Computed values

Within DD-PBE0 on HSE06 geometries, Mg on Hf's site next to N on O's site in monoclinic HfO2 (P21/c) (charge 0, spin 1/2, on the O site with 3 Hf at a mean 2.08 Å, about C1 symmetry, nucleus: Hf with 7 O at 2.05 to 2.25 Å, 3.02 Å from the atom with the most spin) is found to have a site spin magnetisation (Voronoi-cell integration) of 0.007 electrons. Within HSE06, the V_Si–P_Si pair in 3C-silicon carbide (3C polytype, charge -1, spin 1, about Cs symmetry, nucleus: Si with 4 C at 1.82 to 1.92 Å, 1.82 Å from the atom with the most spin, mean of 2 alike) is found to have a site spin magnetisation (Voronoi-cell integration) of 0.010 electrons, a site-projected net spin of s character (PAW sphere) of -0.003 electrons, an atomic p spin population ρp (PAW sphere) of -0.005 electrons and a d contribution to the site's PAW-sphere spin magnetisation of 0.010 electrons.